DFT results

crystal; space group; case; theory; result
MgPdAuZn; -; (110) thin film, about 13 Å thick; r2SCAN; density of states within about 0.2 eV of the Fermi level 0.381 states/eV per atom
Co₃PtNi₂(11-20) surface; P3m1, #156; 5.1 Å film; r2SCAN; "density of states within about 0.2 eV of the Fermi level 0.881 states/eV per atom; spin polarisation near the Fermi level -56.68 %; largest spin moment on one atom 2.150 μB"